Computed values

Formula & Space group & Case & Method & Result \\
\hline
Br1 Mo1 Te4 & - & freestanding sheet, +2% uniaxial strain in its plane, at right angles to a shortest lattice vector & DFT (PBEsol) & computed lowest direct bandgap 1.081 eV \\
AgSn3 & Pm-3m & - & PBE+D3 & volume per atom 25.4 Å³ per atom \\
Re$_{2}$Se$_{3}$Te & P3m1, no. 156 & same cell size and shape as W$_{2}$Se$_{3}$Te & DFT (LDA) & magnetic moment per atom 0.00 Bohr magnetons per atom \\
MoPtNi & Imm2 & - & MACE-MPA-0 (machine-learned potential) & bulk modulus B$_0$ 282 GPa \\